Simulation summary

cubic boron nitride, substitutional zinc on the boron site, charge +1, spin 1, about C3v symmetry, nucleus: N with 4 B at 1.55 to 1.57 Å, 2.38 Å from the atom with the most spin, mean of 3 alike by DFT-HSE06 → a_iso(¹⁴N) 1.44 MHz, ¹⁴N dipolar HFCC A_dip (A∥ = A_iso + 2A_dip) 1.27 MHz, ¹⁴N quadrupole coupling constant e²qQ/h 0.34 MHz, asymmetry of the EFG tensor 0.67, integrated spin magnetization in the atom's Voronoi volume 0.040 electrons, s contribution to the site's PAW-sphere spin magnetisation 0.002 electrons
AlN (aluminium nitride), substitutional zirconium on the aluminum site, charge 0, spin 1/2, about Cs symmetry, nucleus: N with 3 Al at 1.85 to 1.87 Å and 1 Zr at 2.13 Å, 2.13 Å from the atom with the most spin by DD-PBE0 on HSE06 geometries → a_iso(¹⁴N) -0.44 MHz, ¹⁴N dipolar HFCC A_dip (A∥ = A_iso + 2A_dip) 2.11 MHz, integrated spin magnetization in the atom's Voronoi volume 0.054 electrons
GaN (gallium mononitride), calcium–manganese defect pair (Ca_Ga–Mn_Ga), charge 0, spin 3/2, about Cs symmetry, nucleus: N with 1 Mn at 1.77 Å, 2 Ga at 1.97 Å and 1 Ca at 2.29 Å, 1.77 Å from the atom with the most spin by r2SCAN on HSE06 geometries (remark: in a test radical the isotropic part was over 25% off the all-electron value) → a_iso(¹⁴N) -2.80 MHz, ¹⁴N dipolar HFCC A_dip (A∥ = A_iso + 2A_dip) -1.34 MHz